First-principles data

| Crystal | Space group | System | Method | Remark | Result |
|---|---|---|---|---|---|
| Rh | Fm-3m | stretched equally in all directions within (110), thickness unconstrained | r2SCAN | run without spin, though a magnetic state lies lower at the highest stress; past the first instability in r2SCAN | lowest phonon frequency at 10% biaxial strain (small-supercell wavevectors, translational modes excluded, negative if imaginary) -2.20 THz; lowest phonon frequency at 12% biaxial strain (small-supercell wavevectors, translational modes excluded, negative if imaginary) -3.10 THz |
| amorphous SiO$_2$ with 4.1×10¹⁴ OH/cm² | - | reaction O-H* + Ru(chd)(CO)3 → O-Ru(CO)3(chd·H)* (Ru(chd)(CO)3 = tricarbonyl(1,3-cyclohexadiene)ruthenium) at a full inhibitor layer of (dimethylamino)trimethylsilane (bound by SiMe3(NMe2) + H* → SiC3H9* + C2H7N; 2.8 per nm²), less one molecule per cell,, 1.45 nm² supercell, gas pressure 10 Pa | transition-state theory on optB88-vdW//r2SCAN+rVV10 | not checked against measurements; one patch of a glass that a learned potential made; the product can fall back, so it assumes a further step that takes 1 s; the slab has a lower form; with estimated vibrations | log10(r$_{net}$ / s⁻¹) per site at 150 °C, competing reactions neglected -14.2; log10(r$_{net}$ / s⁻¹) per site at 250 °C, competing reactions neglected -14.0; log10(r$_{net}$ / s⁻¹) per site at 350 °C, competing reactions neglected -14.2 |